We ran r²SCANh on Tl2BaO4 in I4/m, tetragonal and found that its electronic permittivity is 3.92, its lowest optical vibration at Γ is 23 cm⁻¹ and its highest vibration at Γ, with the longitudinal shift is 640 cm⁻¹.

We ran HSE06 on 4H-Ge in P63/mmc and found that its calculated band gap is 0.55 eV.

We ran r2SCAN on ZrTi3B8 in P6/mmm, hexagonal and found that its magnetic moment is 0.00 μB/atom.

When As2O2Se in P1, triclinic is calculated with r²SCAN+rVV10, the magnetic moment is 0.00 μB/atom.

When CaAgI3 in R-3, rhombohedral is calculated with Meep, on r²SCAN with the gap of HSE06, the wire-grid extinction ratio at 193 nm is 35.8 dB and the wire-grid transmittance at 193 nm is 26 %.

We ran r2SCAN on V2CH in P-3m1, trigonal and found that its volume is 8.4 Å³/atom.

We ran r2SCAN on the (0001) facet of LiLa2Mg3 in R-3m, rhombohedral and found that its surface energy is 0.84 J/m2.

When SbAsTe3 in C2/m, monoclinic is calculated with HSE06, the calculated band gap is 0.84 eV.

We ran r²SCAN+rVV10 on Mo2Tc in I4/mmm, tetragonal and found that its density is 10.59 g/cm³, its energy above competing phases is 50 meV/atom, its cohesive energy is 6.14 eV/atom and its states at Fermi level is 0.85 per eV per atom.

We ran r2SCAN on the (10-17) facet of MgZr(BO3)2 in R-3, rhombohedral and found that its surface energy is 0.94 J/m2.

We ran r²SCAN, Reuss's bound at 300 K on Sc7HfIr16Al8 in Fm-3m and found that its Reuss bulk modulus at 300 K by r2SCAN is 207.6 GPa.

When BaCu2Bi2 in I4/mmm is calculated with r²SCAN+rVV10, the volume is 25.9 Å³/atom.